{"compound": "NaFeAs", "space_group": "P4/nmm", "system": "(100) surface, 7.9 Å film", "method": "PBE", "remark": "doubtful", "specific surface energy [J m⁻²]": 0.71}
{"compound": "monoclinic GaAlS3", "space_group": "C2/m, monoclinic", "system": "(001) facet, 6.8-Å-thick slab", "method": "r2SCAN", "ionization potential (IP) [eV]": 6.94}
{"compound": "Cu3Ti-type Cu3Sn", "system": "(100) facet, 8.5-Å-thick slab", "method": "r2SCAN", "mean nearest-neighbour distance [Å]": 2.601, "film thickness measured between the outermost atomic centers [Å]": 6.834, "minimum distance between any two atoms [Å]": 2.552}
{"compound": "Ni8GeSi7", "space_group": "Cm", "system": "Ag substituting for Ni (site 4 of 6), 12.5% Ag", "method": "rev-vdW-DF2", "electronic density of states near the Fermi level (within about 0.4 eV) [states/eV per atom]": 0.330}
{"compound": "rutile VO2", "system": "(100) facet, 11.3-Å-thick slab", "method": "PBEsol", "vacuum work function [eV]": 5.76, "experimental value": "VO2 (P21/c): work function 4.81 eV"}
{"compound": "orthorhombic ordered InSe0.5S0.5", "space_group": "Pmn21, orthorhombic", "method": "PBEsol+D3", "reciprocal of the direction-averaged inverse hole effective mass [mₑ]": 0.288}
{"compound": "cubic WO3", "space_group": "Pm-3m, cubic", "system": "substitutional N on the O site (N_{O}), 1 of 24 replaced", "method": "PBE", "remark": "doubtful: it includes the strain energy of another functional's geometry", "substitutional energy [eV]": 4.69}
{"compound": "orthorhombic MgCdZn3Se5", "space_group": "Imm2, orthorhombic", "system": "neutral Cd-on-Zn antisite defect (Cd_{Zn}) (site 2 of 3), supercell size: 30 atoms, reference: pure elements", "method": "SevenNet-l3i5 (machine-learned potential)", "E_f [eV]": 0.21}
{"compound": "tetragonal FeS", "space_group": "P4/nmm, tetragonal", "system": "isolated sheet, 1-layer", "method": "r2SCAN+rVV10", "electronic density of states near the Fermi level (within about 0.2 eV) [states/eV per atom]": 0.434}
{"compound": "tetragonal Li3PS2Se2", "space_group": "P-421m, tetragonal", "system": "(100) facet, 9.2-Å-thick slab", "method": "r2SCAN", "ionization potential (IP) [eV]": 6.23}
{"compound": "InGa2Al2Sb2As3", "space_group": "Cm", "method": "PBE", "mean atomic volume [Å3/atom]": 27.2}
{"compound": "zinc-blende SnC", "system": "(110) facet, 8.9 Å layer with hydrogen surface passivation", "method": "LDA", "EA [eV]": 2.92}
{"compound": "monoclinic SnGe3Hf2N8", "space_group": "Pm, monoclinic", "method": "PET-MAD-S 1.6 (machine-learned potential)", "bulk modulus [GPa]": 105}
{"compound": "ZrTiN", "space_group": "Pmn21", "system": "(100) surface, 7.9 Å film", "method": "PBE", "mean nearest-neighbour distance [Å]": 2.068, "film thickness measured between the outermost atomic centers [Å]": 6.331, "minimum distance between any two atoms [Å]": 1.947}
{"compound": "trigonal Hf3Ti2Se6Te4", "space_group": "P3m1, trigonal", "system": "neutral Hf monovacancy (V_{Hf}) (site 2 of 3), supercell size: 45 atoms, reference: pure elements", "method": "PBE+D3(BJ)", "E_f [eV]": 6.71}
{"compound": "hexagonal CaMg14Nb", "space_group": "P-6m2, hexagonal", "system": "neutral native Mg interstitial (Mg_{i}), calculated in a cell of 48 atoms", "method": "r2SCAN", "electronic density of states near the Fermi level (within about 0.4 eV) [states/eV per atom]": 0.523}
{"compound": "monoclinic WMoS2Te2", "space_group": "Cm, monoclinic", "method": "PBE+D3(BJ)", "mean atomic volume [Å3/atom]": 20.3}
{"compound": "hexagonal SrPtAs", "space_group": "P63/mmc, hexagonal", "system": "(11-20) facet, 10.7-Å-thick slab", "method": "PW91", "remark": "doubtful: it includes the strain energy of another functional's geometry", "specific surface energy [J m⁻²]": 0.88}
{"compound": "SnSi3C4", "space_group": "P3m1", "method": "MACE-MPA-0 (machine-learned potential)", "mean atomic volume [Å3/atom]": 11.9}
{"compound": "alpha-PbO", "space_group": "P4/nmm", "system": "sheet, 1 layer", "method": "PBE0@PBE", "ionization potential (IP) [eV]": 5.82}
{"compound": "hexagonal K2Be2AsP", "space_group": "P-6m2, hexagonal", "system": "(11-20) facet, 3.8-Å-thick slab", "method": "HSE06@PBE", "EA [eV]": 1.65}
{"compound": "monoclinic TaNbO5", "space_group": "P2/m, monoclinic", "system": "substitutional As on the O site (As_{O}) (site 5 of 6), with 5% arsenic", "method": "PBEsol", "remark": "doubtful", "calculated widest DOS gap near the Fermi level EF [eV]": 0.526}
{"compound": "tetragonal LiBeAs", "space_group": "P4/nmm, tetragonal", "system": "neutral As monovacancy (V_{As}), supercell size: 48 atoms, reference: pure elements", "method": "PBE", "E_f [eV]": 3.34}
{"compound": "InYAl2N4", "space_group": "P-42m", "system": "C substituting for N, 6.25% C", "method": "PBEsol", "M_tot per cell [μB]": 1, "largest local spin magnetic moment μ_spin [μB]": 0.444}
{"compound": "cubic ordered Cd0.75Zn0.25S", "space_group": "P-43m, cubic", "system": "substitutional In on the Cd site (In_{Cd}), 1 of 12 replaced", "method": "LDA", "substitutional energy [eV]": 0.90}
{"compound": "AgCu2AuSn2", "space_group": "I4mm", "method": "PBEsol", "electronic density of states near the Fermi level (within about 0.2 eV) [states/eV per atom]": 0.314}
{"compound": "orthorhombic NaNO2", "space_group": "Imm2, orthorhombic", "system": "substitutional P on the O site (P_{O}), 1 of 16 replaced", "method": "PBEsol", "substitutional energy [eV]": 3.78}
{"compound": "Ru2NiPt3Al6", "space_group": "Cm", "method": "PET-OMat-S (machine-learned potential)", "bulk modulus [GPa]": 185}
{"compound": "ScCoTe", "space_group": "F-43m", "system": "(110) surface, 10.7 Å film", "method": "PBE", "mean nearest-neighbour distance [Å]": 2.529, "film thickness measured between the outermost atomic centers [Å]": 8.842, "minimum distance between any two atoms [Å]": 2.379}
{"compound": "1T-SnS2", "method": "r2SCAN+D3(BJ)", "remark": "doubtful: it includes the strain energy of another functional's geometry", "enthalpy of formation [eV/atom]": -0.60, "experimental value": "formation enthalpy -154 kJ/mol (298 K)"}
{"compound": "wurtzite AlP", "space_group": "P63mc, hexagonal", "system": "(11-20) facet, 5.8-Å-thick slab", "method": "HSE06@PBE", "calculated direct gap Eg,dir [eV]": 2.285, "experimental value": "bulk AlP (F-43m): smallest direct gap 3.6 eV (298 K, at zone centre)"}
{"compound": "orthorhombic Al4P2AsSb", "space_group": "Pmm2, orthorhombic", "method": "PBEsol", "theoretical density [g/cm3]": 3.310, "mean nearest-neighbour distance [Å]": 2.433, "a [Å]": 4.022, "cell length b [Å]": 8.054, "cell length c [Å]": 5.677, "mean separation ⟨d⟩ between aluminum and its 4 closest neighbors [Å]": 2.466}